| formula | space group | system | method | remark | reduction of the lattice thermal conductivity at 300 K [%] | added thermal resistivity at 300 K [m K/kW] |
|---|---|---|---|---|---|---|
| cubic BAs | F-43m | interstitial Si, neutral, 1e20 defects/cm³ | r2SCAN + T-matrix and Boltzmann transport | this method missed its lab check; its structure depends on the supercell's size | 94 | 11 |
| cubic AlSb | - | Zn(i), uncharged defects, concentration 1×10^20 cm^-3 | PBEsol (partly with r2SCAN force constants) + T-matrix and Boltzmann transport | the same calculation in r2SCAN missed its lab check | 49 | 24 |
| zinc-blende TeZn | - | Si(Te), q = -2, n_def = 1 × 10²⁰ cm⁻³, no scattering by free carriers | r2SCAN + T-matrix and Boltzmann transport | this method missed its lab check on dopants that give free carriers; the defect's scattering is probably a little low; the change in the bonds probably reaches beyond the atoms calculated | 23 | 17 |
| C | Fd-3m | Sr(C), charge state +1, 3 unpaired electrons, free-carrier scattering neglected, defect concentration 1 × 10²⁰ cm⁻³ | r2SCAN + T-matrix and Boltzmann transport | this method missed its lab check on dopants that give free carriers; leaves out scattering by the defect's spin or reorientation | 84 | 2.2 |
| α-BeO | - | As(O), charge q = 0, spin moment 1 μB, n_def = 1×10²⁰ cm⁻³, orientationally averaged | PBEsol (partly with r2SCAN force constants) + T-matrix and Boltzmann transport | the same calculation in r2SCAN missed its lab check; leaves out scattering by the defect's spin or reorientation; from a small supercell, whose images affect the defect strongly; rough, as an atom is too loosely held to be harmonic | 72 | 6.9 |
| wurtzite OZn | - | C(O), orientationally averaged, 1×10²⁰ cm⁻³ defects in the +4 charge state, C displaced on relaxation into an interstitial–vacancy-like pair, without phonon–carrier scattering | HSE06 (partly with r2SCAN force constants) + T-matrix and Boltzmann transport | the same calculation in r2SCAN missed its lab check on dopants that give free carriers; the defect's scattering is probably a little low; from a small supercell, whose images affect the defect strongly; rough, as an atom is too loosely held to be harmonic; the force constants are rough | 69 | 42 |
| zinc-blende InP | - | C(In), charge state -1, off-center C, free-carrier scattering neglected, defect concentration 1×10²⁰ cm⁻³ | PBEsol (partly with r2SCAN force constants) + T-matrix and Boltzmann transport | the same calculation in r2SCAN missed its lab check on dopants that give free carriers; the defect's scattering is probably a little low; rough, as its electronic state depends on the k-points; the force constants are rough | 69 | 43 |
| zinc-blende BP | - | F(P), 1×10²⁰ defects per cm³ in the -1 charge state, 1 unpaired spin each, F displaced from the lattice site, without phonon-carrier scattering | r2SCAN + T-matrix and Boltzmann transport | this method missed its lab check on dopants that give free carriers; leaves out scattering by the defect's spin or reorientation | 68 | 4.4 |
| zinc-blende GaSb | F-43m | Co(Ga), charge state -1, 3 unpaired electrons, free-carrier scattering neglected, defect concentration 1 × 10²⁰ cm⁻³ | PBEsol (partly with r2SCAN force constants) + T-matrix and Boltzmann transport | the same calculation in r2SCAN missed its lab check on dopants that give free carriers; the defect's scattering is probably a little low; leaves out scattering by the defect's spin or reorientation; the host's gap nearly or wholly closes in this functional | 20 | 8.6 |
| bixbyite In2O3 | Ia-3 | Ni(In), S6-symmetric In site, charge -1, 2 unpaired electrons, free-carrier scattering excluded, 1×10²⁰ defects cm⁻³ | HSE06 (partly with r2SCAN force constants) + T-matrix and Boltzmann transport | the same calculation in r2SCAN missed its lab check on dopants that give free carriers; the defect's scattering is probably a little low; leaves out scattering by the defect's spin or reorientation | 3.3 | 2.7 |
| monoclinic Ga2O3 | - | C(O), threefold O site with two tetrahedral Ga neighbors, charge -1, 1 unpaired electron(s), no free-carrier scattering, 1×10²⁰ cm⁻³, direction-averaged | HSE06 (partly with r2SCAN force constants) + T-matrix and Boltzmann transport | the same calculation in r2SCAN missed its lab check on dopants that give free carriers; the defect's scattering is probably a little low; leaves out scattering by the defect's spin or reorientation; probably a little high, from the phonon mesh | 5.5 | 3.6 |
| 4H-CSi | P63mc | Au(i), 4H, q = +1, n_def = 1×10²⁰ cm⁻³, without phonon-carrier scattering, isotropic average | r2SCAN + T-matrix and Boltzmann transport | this method missed its lab check on dopants that give free carriers; the defect's scattering is probably a little low; rough, as a distortion around the defect is nearly unstable; its structure depends on the supercell's size | 77 | 7.8 |
| rock-salt MgO | - | Pd(Mg), 1×10^20 uncharged defects per cm³, each with 2 unpaired electrons | r2SCAN + T-matrix and Boltzmann transport | this method missed its lab check; leaves out scattering by the defect's spin or reorientation | 24 | 5.9 |